r2SCAN gives vacancy-assisted beryllium migration in TaC (Fm-3m) (at a C lattice site with a paired C vacancy, rich limits bounded by the pure elements or by spontaneously forming vacancies, no competing compounds included) (remark: this method missed its lab check; diffusion in real samples may be far faster) an activation energy of diffusion with equilibrium vacancies, Ta-rich of 2.76 eV and an activation energy of diffusion with equilibrium vacancies, C-rich of 3.39 eV.
r2SCAN predicts that vacancy-assisted tantalum migration in MoN (Pnma) (on the Mo site, paired with a V_Mo, axes b < c < a, rich limits from the pure elements or spontaneous vacancy formation, competing phases ignored) (remark: this method missed its lab check; the perfect host can distort, which makes this less sure; a lower path may be missing; diffusion in real samples may be far faster) has an activation energy of diffusion with equilibrium vacancies, Mo-rich of 3.68 eV and an activation energy of diffusion with equilibrium vacancies, N-rich of 2.65 eV.
r2SCAN gives vacancy-assisted rhodium migration in TiSi (Pnma) (on the Ti site, paired with a V_Ti, axes b < c < a, rich limits from the pure elements or spontaneous vacancy formation, competing phases ignored) (remark: this method missed its lab check; diffusion in real samples may be far faster) an activation energy of diffusion with equilibrium vacancies, Ti-rich of 6.21 eV and an activation energy of diffusion with equilibrium vacancies, Si-rich of 4.60 eV.
r2SCAN predicts that vacancy-assisted tin migration in WC (P-6m2) (at a C lattice site with a paired C vacancy, rich limits bounded by the pure elements or by spontaneously forming vacancies, no competing compounds included) (remark: this method missed its lab check; an upper bound; diffusion in real samples may be far faster) has an activation energy of diffusion with equilibrium vacancies, W-rich of 5.79 eV and an activation energy of diffusion with equilibrium vacancies, C-rich of 6.25 eV.
optB86b-vdW on r2SCAN geometries gives vacancy-assisted scandium migration in TiC (Fm-3m) (at a Ti lattice site with a paired Ti vacancy, rich limits bounded by the pure elements or by spontaneously forming vacancies, no competing compounds included) (remark: the same calculation in r2SCAN missed its lab check; an upper bound; a lower path may be missing; diffusion in real samples may be far faster) an activation energy of diffusion with equilibrium vacancies, Ti-rich of 10.80 eV and an activation energy of diffusion with equilibrium vacancies, C-rich of 9.94 eV.
optB86b-vdW on r2SCAN geometries predicts that vacancy-assisted indium migration in ScAl (Pm-3m) (at an Al lattice site with a paired Al vacancy, rich limits bounded by the pure elements or by spontaneously forming vacancies, no competing compounds included) (remark: the same calculation in r2SCAN missed its lab check; an upper bound; diffusion in real samples may be far faster) has an activation energy of diffusion with equilibrium vacancies, Sc-rich of 2.91 eV and an activation energy of diffusion with equilibrium vacancies, Al-rich of 3.86 eV.
PBEsol on r2SCAN geometries gives vacancy-assisted chromium migration in HfB2 (P6/mmm) (at a Hf lattice site with a paired Hf vacancy, rich limits bounded by the pure elements or by spontaneously forming vacancies, no competing compounds included) (remark: the same calculation in r2SCAN missed its lab check; may not be converged with the cell's size; diffusion in real samples may be far faster) an activation energy of diffusion with equilibrium vacancies, Hf-rich of 10.53 eV and an activation energy of diffusion with equilibrium vacancies, B-rich of 7.30 eV.
RPBE on r2SCAN geometries gives K migration by the vacancy mechanism in Ru (P63/mmc) (on Ru's site, paired with a vacancy of Ru) (remark: the same calculation in r2SCAN missed its lab check on differences between solutes) a diffusion activation energy at the equilibrium vacancy concentration of 3.62 eV and a Q at fixed vacancy concentration of 0.97 eV.
r2SCAN predicts that Cd migration by the vacancy mechanism in Ag (Fm-3m) (on Ag's site, paired with a vacancy of Ag) (remark: this method missed its lab check on differences between solutes) has a diffusion activation energy at the equilibrium vacancy concentration of 1.40 eV and a Q at fixed vacancy concentration of 0.56 eV.
r2SCAN predicts that vacancy-assisted niobium migration in Re (P63/mmc) (replacing rhenium, with a rhenium-site vacancy as its partner) (remark: this method missed its lab check on differences between solutes) has a diffusion activation energy at the equilibrium vacancy concentration of 4.56 eV and a Q at fixed vacancy concentration of 1.31 eV.
r2SCAN predicts that vacancy-assisted antimony migration in Mo3Al (Pm-3n) (starting pair Sb_Mo–V_Mo, lowest pair with Sb at Al's site, elemental or spontaneous-vacancy rich limits, no competing compounds) (remark: this method missed its lab check; an upper bound; diffusion in real samples may be far faster) has an activation energy of diffusion with equilibrium vacancies, Mo-rich of 5.35 eV and an activation energy of diffusion with equilibrium vacancies, Al-rich of 5.01 eV.
RPBE on r2SCAN geometries gives vacancy-assisted chromium migration in Ru2Al3 (I4/mmm) (at a Ru lattice site with a paired Ru vacancy, rich limits bounded by the pure elements or by spontaneously forming vacancies, no competing compounds included) (remark: the same calculation in r2SCAN missed its lab check; an upper bound; diffusion in real samples may be far faster) an activation energy of diffusion with equilibrium vacancies, Ru-rich of 5.17 eV and an activation energy of diffusion with equilibrium vacancies, Al-rich of 3.49 eV.
RPBE on r2SCAN geometries gives vacancy-assisted rhenium migration in TiB2 (P6/mmm) (at a Ti lattice site with a paired Ti vacancy, rich limits bounded by the pure elements or by spontaneously forming vacancies, no competing compounds included) (remark: the same calculation in r2SCAN missed its lab check; may not be converged with the cell's size; diffusion in real samples may be far faster) an activation energy of diffusion with equilibrium vacancies, Ti-rich of 10.88 eV and an activation energy of diffusion with equilibrium vacancies, B-rich of 7.78 eV.
RPBE on r2SCAN geometries predicts that vacancy-assisted osmium migration in Cu (Fm-3m) (replacing copper, with a copper-site vacancy as its partner) (remark: the same calculation in r2SCAN missed its lab check on differences between solutes) has a diffusion activation energy at the equilibrium vacancy concentration of 2.39 eV and a Q at fixed vacancy concentration of 1.43 eV.
PBEsol on r2SCAN geometries gives vacancy-assisted tungsten migration in RhAl (Pm-3m) (at an Al lattice site with a paired Al vacancy, rich limits bounded by the pure elements or by spontaneously forming vacancies, no competing compounds included) (remark: the same calculation in r2SCAN missed its lab check; diffusion in real samples may be far faster) an activation energy of diffusion with equilibrium vacancies, Rh-rich of 3.31 eV and an activation energy of diffusion with equilibrium vacancies, Al-rich of 5.25 eV.
PBEsol on r2SCAN geometries gives vacancy-assisted rhodium migration in CoSi2 (Fm-3m) (at a Co lattice site with a paired Co vacancy, rich limits bounded by the pure elements or by spontaneously forming vacancies, no competing compounds included) (remark: the same calculation in r2SCAN missed its lab check; an upper bound; diffusion in real samples may be far faster) an activation energy of diffusion with equilibrium vacancies, Co-rich of 4.70 eV and an activation energy of diffusion with equilibrium vacancies, Si-rich of 2.96 eV.
optB86b-vdW on r2SCAN geometries gives vacancy-assisted zirconium migration in W2C (P-31m) (at a W lattice site with a paired W vacancy, rich limits bounded by the pure elements or by spontaneously forming vacancies, no competing compounds included) (remark: the same calculation in r2SCAN missed its lab check; diffusion in real samples may be far faster) an activation energy of diffusion with equilibrium vacancies, W-rich of 4.69 eV and an activation energy of diffusion with equilibrium vacancies, C-rich of 4.61 eV.
optB86b-vdW on r2SCAN geometries gives vacancy-assisted rhodium migration in MoC (P-6m2) (at a C lattice site with a paired C vacancy, rich limits bounded by the pure elements or by spontaneously forming vacancies, no competing compounds included) (remark: the same calculation in r2SCAN missed its lab check; an upper bound; diffusion in real samples may be far faster) an activation energy of diffusion with equilibrium vacancies, Mo-rich of 3.46 eV and an activation energy of diffusion with equilibrium vacancies, C-rich of 3.91 eV.
r2SCAN gives vacancy-assisted yttrium migration in Ni3Si (Pm-3m) (at a Ni lattice site with a paired Ni vacancy, rich limits bounded by the pure elements or by spontaneously forming vacancies, no competing compounds included) (remark: this method missed its lab check; diffusion in real samples may be far faster) an activation energy of diffusion with equilibrium vacancies, Ni-rich of 2.18 eV and an activation energy of diffusion with equilibrium vacancies, Si-rich of 1.60 eV.
RPBE on r2SCAN geometries predicts that vacancy-assisted bismuth migration in TiSi2 (Fddd) (Si-substitutional, in a pair with V_Si, axes chosen so that c > b > a, rich limits at Δμi = 0 or zero vacancy formation energy, whichever is reached first, without other compounds) (remark: the same calculation in r2SCAN missed its lab check; diffusion in real samples may be far faster) has an activation energy of diffusion with equilibrium vacancies, Ti-rich of 1.98 eV and an activation energy of diffusion with equilibrium vacancies, Si-rich of 2.75 eV.
PBEsol on r2SCAN geometries predicts that La migration by the vacancy mechanism in Ta2N (P-31m) (on Ta's site, paired with a vacancy of Ta, rich limits set by the pure elements or spontaneous vacancies, ignoring other compounds) (remark: the same calculation in r2SCAN missed its lab check; diffusion in real samples may be far faster) has an activation energy of diffusion with equilibrium vacancies, Ta-rich of 6.10 eV and an activation energy of diffusion with equilibrium vacancies, N-rich of 4.52 eV.
r2SCAN predicts that Ga migration by the vacancy mechanism in VN (P-6m2) (on N's site, paired with a vacancy of N, rich limits set by the pure elements or spontaneous vacancies, ignoring other compounds) (remark: this method missed its lab check; a structure wasn't relaxed in its final electronic state; an upper bound; diffusion in real samples may be far faster) has an activation energy of diffusion with equilibrium vacancies, V-rich of 3.98 eV and an activation energy of diffusion with equilibrium vacancies, N-rich of 6.69 eV.
RPBE on r2SCAN geometries predicts that vacancy-assisted indium migration in RuSi (Pm-3m) (at a Si lattice site with a paired Si vacancy, rich limits bounded by the pure elements or by spontaneously forming vacancies, no competing compounds included) (remark: the same calculation in r2SCAN missed its lab check; diffusion in real samples may be far faster) has an activation energy of diffusion with equilibrium vacancies, Ru-rich of 1.92 eV and an activation energy of diffusion with equilibrium vacancies, Si-rich of 2.39 eV.
PBEsol on r2SCAN geometries predicts that Si migration by the vacancy mechanism in IrO2 (P42/mnm) (on Ir's site, paired with a vacancy of Ir, rich limits set by the pure elements or spontaneous vacancies, ignoring other compounds) (remark: the same calculation in r2SCAN missed its lab check; diffusion in real samples may be far faster) has an activation energy of diffusion with equilibrium vacancies, Ir-rich of 7.15 eV and an activation energy of diffusion with equilibrium vacancies, O-rich of 4.50 eV.